DFT results

aniline adsorbed on fluorinated bixbyite Y2O3(111), with 9.3 F per nm² (intact molecule, surface coverage 0.52 nm^-2) was studied in r²SCAN+rVV10 (remark: one of several forms of this termination), where its shortest N-Y bond length between adsorbate and surface equals 2.61 Å and its largest change in carbon-nitrogen bond length on adsorption equals 0.037 Å.
The ligand transfer F* + HBr → Br* + HF, which hands Br to a top Al atom (originally bonded to 5 F) on 5-fold site of α-AlF3(01-12) (1.92 nm² supercell) was studied in ωB97M-V//r²SCAN+rVV10 (remark: not checked against measurements), where its energy of the most strongly bound state found relative to the separated reactants equals -1.18 eV.
An additional atom of tin in cobalt disilicide (Fm-3m) (on a Si site, having kicked out the Si atom) was studied in RPBE (remark: not checked against measurements; a lower pair with a displaced host atom isn't counted), where its E_f − E_f,min for Sn sites, Co-rich limit bounded by zero native defect formation energy equals 1.57 eV, its E_f − E_f,min for Sn sites, Si-rich limit bounded by zero native defect formation energy equals 1.12 eV and its defect formation energy relative to the lowest-energy Sn site, with chemical potentials halfway between their extremes equals 1.34 eV.
Substitutional selenium on the oxygen site in alpha-tellurium dioxide (P4_12_12) (using elemental reference phases for the atomic chemical potentials) was studied in r²SCAN with HSE06 band edges (remark: not checked against measurements), where its defect formation energy E^f for a mid-gap Fermi level equals 3.31 eV and its defect charge state q (E_F at midgap) equals 0.00 e.
the reaction NiO(iPr-dad)* → NiO* + iPr-dad* on Ni(111) (iPr-dad: 1,4-diisopropyl-1,4-diazabutadiene) was studied in rev-vdW-DF2, where its length of the breaking Ni-N bond in the transition state equals 2.99 Å, its rigid-slab imaginary frequency at the first-order saddle point, given as a positive number equals 36 cm⁻¹, its total net Bader charge of the adsorbed species in the TS geometry equals -1.19 e and its E_ZPE(TS) − E_ZPE(IS) equals -0.06 eV.
An In atom (bonded to 6 O at 2.07 to 2.44 Å) in amorphous In-Ga-Zn oxide (In:Ga:Zn = 1:1:2) (defect-free, quenched sample 7) was studied in HSE06 on r²SCAN geometries (remark: such values missed their lab check, which had only other elements; a learned potential made the glass), where its indium-115 quadrupolar coupling C_Q equals 258 MHz.
Within RPBE on r²SCAN geometries, the recoil ejection of HfS from the surface of monoclinic HfO2(-111) with oxygen replaced by sulfur at 3.1 per nm², starting from the clean surface (outward-normal kick to the whole HfS group incl. shared ligands, 4 Hf-O, 1 Hf-S and 1 S-Hf bonds to the surface, Hf 1.48 Å below the highest atom, 1.31 nm² cell, 0 K) (remark: not checked against measurements) is found to have an energy cost of removing a neutral HfS group with both fragment and surface held rigid of 14.95 eV.
Al(C2H5)2(EtCp) adsorbed on Al-terminated Ni2Al3(10-11) was studied in RPBE//rev-vdW-DF2 (remark: the same calculation in rev-vdW-DF2 missed its lab check; an adsorbate's ring lies on the surface, and has nearly left its metal), where its adsorbate binding energy (negative = attractive) equals -0.51 eV and its formation energy E_f with respect to solid aluminum and gaseous CH4 and H2 equals 10.74 eV.
Within GGA-PBEsol, the band of the bend of SiH bonded to three Si (2 modes per cell) at the reacting site after the step Ge2H6(g) → Ge2H5* + H* (at neighbouring atoms of two dimers in one row (bare Si and bare Ge)) on clean, 2×1-reconstructed (001) face of silicon (2.4 nm² surface cell) (remark: the product may have lower forms) is found to have an intensity-weighted mean harmonic frequency of 594 cm⁻¹.
V_Si + H near the SiO2/4H-SiC interface (polar faces) (interface 1 (SiO2 on the silicon face, (0001), of 4H-SiC), 0.7 Å into the 4H-SiC) was studied in HSE (remark: one site in one model), where its net magnetic moment (spin only) in charge state -2 equals 1 μ_B, its d(H–C), shortest bond of the H atom, q = -2 equals 1.102 Å, its q_IAO(H), charge state -2 equals 0.22 e and its largest local magnetic moment by Hirshfeld analysis, on C, charge state -2 equals 0.54 μ_B.
the aqueous conversion of [WO2(C6H4NO2)(OH)2]⁻ (distorted octahedral, singlet, ligand bound by 1 carboxyl O and 1 ring N) to [WO3(C6H4NO2)(H2O)]⁻ (octahedral, singlet, ligand bound by 1 carboxyl O and 1 ring N) (balanced by liquid water; ligand, in any protonation state: picolinate) was studied in r²SCAN-D4/SMD//B3LYP-D4 with no outer waters (remark: not checked against measurements), where its ΔG⦵ at 25 °C equals 11.0 kJ mol⁻¹.
A missing oxygen atom in α-quartz germania (P3_121) (spin-polarized, total moment 0 μB at charge state +2 and 1 μB at charge state +1) was studied in r²SCAN (remark: one charge is never the lowest (negative U)), where its ΔQ (+2/+1) equals 12.52 amu^½ Å and its maximum ionic displacement between the +2 and +1 charge states equals 1.28 Å.
Within optB88-vdW//rev-vdW-DF2, Al(C2H5)I* splitting into AlI* and C2H5* on the (110) facet of D0₂₃-ZrAl3, Al-terminated (remark: the same calculation in rev-vdW-DF2 missed its lab check) is found to have an E_a from the adsorbed reactant of 0.46 eV.
Within rev-vdW-DF2//r²SCAN+rVV10, PH3 adsorbed on bare β-Si3N4(10-10) (coverage 0.76 per nm², intact) (remark: not checked against measurements) is found to have an electronic adsorption energy ΔE_ads, exothermic negative of -1.22 eV.
Within GGA-PBEsol, Ru diffusion in bulk fcc Ir (remark: the same calculation in r2SCAN missed its lab check; not relaxed in its magnetic state) is found to have a substitutional ruthenium–iridium vacancy pair energy relative to the most stable ruthenium state there of 1.90 eV.
One Ar atom in a-HfAl2O5 was studied in rev-vdW-DF2 on r²SCAN+rVV10 geometries (remark: not checked against measurements; a learned potential made the glass; in some cells the top is approximate, as no saddle converged, or one of the path's saddles is unconfirmed, so the barrier may be too low, or a lower path may be missing), where its median activation energy of permeability for 5 model cells (peak of the lowest-barrier path across the glass, gas-phase reference) equals 5.33 eV.
Substitutional oxygen on the selenium site adjacent to substitutional oxygen on the selenium site in 2H-tungsten diselenide (2H stacking, measured cell parameters, D3h configuration with net charge 0) was studied in HSE, where its mean O–W bond length over 3 bonds for the other of the two O atoms in the defect equals 2.057 Å and its average distance between one of the two defect O atoms and 3 neighboring W atoms equals 2.057 Å.
Within GGA-PBEsol, the band of the O-H stretch of OH bonded to Si (one mode per cell) at the reacting site before the step Hf-O-H* + TiCl4 → Hf-O-TiCl3* + HCl (earlier: HfCl4 binds at O-H and loses Cl as HCl, then H2O replaces the grafted group's Cl with OH, releasing HCl (three times)) on hydroxylated α-cristobalite SiO2(101) (single silanols, 4.9 OH/nm²) (1.6 nm² surface cell) (remark: not checked against measurements; rough, from few k-points) is found to have an integrated IR absorption intensity per cell, summed over both in-plane polarisations of 200 km/mol.
Within r²SCAN, As on Si's site next to Sc on Si's site in 4H-SiC (P63mc) (in its lowest form at each charge) (remark: not checked against measurements) is found to have a lowest principal elastic dipole moment at charge +1 and E_F = E_v (positive sign: defect expands the lattice) of 9.0 eV, an elastic dipole P_mid (intermediate eigenvalue, positive for outward expansion of the crystal), charge +1, E_F = VBM of 19.0 eV and a largest elastic dipole eigenvalue at charge +1, Fermi energy at the valence-band maximum (positive if the lattice expands) of 19.9 eV.
Within r²SCAN+rVV10, substitutional boron on the molybdenum site in 2H-molybdenum ditelluride (P6_3/mmc) (remark: this charge state isn't settled) is found to have a Bader charge of the B atom in charge state 0 of -0.04 e and a Bader charge of the B atom in charge state -1 of -0.04 e.
Within r²SCAN ΔSCF, a Ga atom (neighbours O at 1.82, 1.84 and 1.90 Å; H at 1.60 Å; nearest metal Ga at 3.06 Å; 1.6 Å from the defect) at an O vacancy holding one H (charge -1; as H on metal; the missing O was bonded to 2 In and 1 Ga; nearest metals In at 2.0 Å, In at 2.1 Å, Ga at 2.1 Å, Zn at 2.7 Å and Zn at 3.2 Å) in amorphous 2:1:1 indium-gallium-zinc oxide (remark: not checked against measurements; a learned potential made the glass; it may ionize in a larger cell; metals trap two of the electrons, and in HSE06 such forms are almost never as stable as charge +1; without the cell's charged background, about 0.2 eV higher per unit of positive charge) is found to have a Ga 2p chemical shift in binding energy, referenced to the average of all Ga sites in the defect-free film of -0.26 eV.
Within r²SCAN, substitutional magnesium on the titanium site adjacent to the hydrogen interstitial in anatase titania (charge -1, C1 but nearly Cs symmetry, local vibrational mode: the highest of 2, mainly a stretch of O-H) is found to have a kinetic energy distribution (KED) fraction for the H atom in the defect of 0.94, a fractional contribution to the kinetic energy of the mode from one oxygen atom located 0.97 Å from the defect hydrogen of 0.06 and a vibration angle of the defect's H atom with respect to the c-axis of 83 °.
Within LC-ωPBE-D3(BJ)/SMD//B3LYP-D4, the aqueous oxidation of the Si-Sb bond of SiH2(OH)-SbH2 (a cluster model of antimony-doped silicon) by H2O2 with NH3 (3 extra explicit H2O, preassociated etchant at 1 mol/L, multistep oxidation) (remark: this method missed its lab check) is found to have a maximum Gibbs energy rise from the reactants or any minimum to a later transition state at 25 °C of 50.5 kJ mol⁻¹ and a log10(k_Eyring/s⁻¹) per bond at 25 °C with 1 mol/L pre-associated etchant of 3.9.
Within ωB97M-V//ωB97X-D3(BJ), the gas-phase dissociative ionization e⁻ + Mg(OH)(acac) → Mg(acac)⁺ + OH + 2 e⁻ (acac: acetylacetonato) (remark: not checked against measurements) is found to have a reaction threshold energy from thermochemistry at 0 K of 10.79 eV.